crystal	symmetry	system	theory	calculated band gap [eV]
Sr2YBiO2Te3	Cm, no. 8	-1.2% biaxial strain in the (001) plane	DFT-HSE06	2.36